Calculated properties

formula; symmetry; method; remark; energy of mixing from Na2SnF6 and Na2SnCl6 in the P-31m structure [meV/atom]
Na2SnCl4F2; C2/m; r2SCAN meta-GGA; doubtful: the cell and its end members may not have kept one structure; 15.18
Na2SnCl5F; Cm; r²SCAN+D3(BJ)-ATM; doubtful: the cell and its end members may not have kept one structure; 13.68